| crystal | system | theory | remark | decadic logarithm of the uptake rate ratio r(Ru(0001))/r(SiO2) at 150 °C | decadic logarithm of the uptake rate ratio r(Ru(0001))/r(SiO2) at 250 °C |
|---|---|---|---|---|---|
| clean Ru(0001) vs. amorphous SiO2 with 4.1 OH/nm² | initial uptake of triethylaluminium after the inhibitor (dimethylamino)trimethylsilane (100 Pa; a full layer wherever it stays), precursor at 10 Pa | transition-state theory on r²SCAN+rVV10 (no better than guessing on published processes) | this method missed its lab check on sticking probabilities; first steps on ideal surfaces, not a film's selectivity; one patch of a glass that a learned potential made; the slab has a lower form; this approach missed its lab check on selectivity; uptake on Ru(0001) is rough; uptake on SiO2 may be too high | 13.1 | 10.8 |